Compound, System, Method, Remark, ¹³C hyperfine tensor eigenvalue with the smallest absolute value [MHz], ¹³C hyperfine tensor eigenvalue with the second-largest absolute value [MHz], Largest-magnitude principal value of the ¹³C hyperfine tensor [MHz], Core spin-polarisation contribution to the ¹³C Fermi contact term [MHz]
3C-SiC, "interstitial hydrogen, 3C polytype, charge 0, spin 1/2, about Cs symmetry, nucleus: C with 4 Si at 1.89 Å, 5.11 Å from the atom with the most spin", hybrid DFT (HSE06), this charge is never the stable one; the cell is far too small for this state, 20.0, 20.0, 20.2, 0.61